Within DFT-PBEsol, the (010) surface of InAl3AsBi3 (Cm) (8.9 Å film) is found to have a mean NN distance of 2.630 Å, a distance between the top and bottom atomic planes of the slab of 7.873 Å and a shortest nearest-neighbor distance of 2.454 Å.